Computed values

| formula | system | method | remark | result |
|---|---|---|---|---|
| Ni at the Ir(111)/α-quartz SiO₂(0001) coincidence interface with O-terminated SiO₂ | area per solute 0.83 nm², supercell with 13:4 surface cells, rotation angle 13.9°, in-plane strains in SiO₂ of -0.4% and -0.4% | PBEsol | not checked against measurements; an idealized interface, with no sites tried inside the SiO2; the partner has distorted; may depend strongly on the coverage | E_seg,min (from a bulk Ir substitutional site, negative if bound) -0.88 eV |
| Zn segregated at the Σ7 (321)[1̄11] symmetric tilt grain boundary in fcc Ir | Ir substitutional site, 1.4 Å off the boundary plane, 1 solute/0.83 nm² | r²SCAN | this method missed its lab check | E_seg vs. substitutional solute in bulk Ir (E_seg < 0: segregation favored) -0.08 eV |
| chromium at the coincidence-lattice interface of iridium (111) with the titanium-terminated (111) face of TiN | substituting at the Ir site of greatest compression, areal density one solute per 1.02 nm², 16:13 cell matching, rotation angle 13.9°, TiN in-plane strains of 0.8% and 0.8% | r²SCAN | not checked against measurements; an idealized interface, with no sites tried inside the TiN | E_seg vs. substitutional solute in bulk Ir (E_seg < 0: segregation favored) 0.13 eV |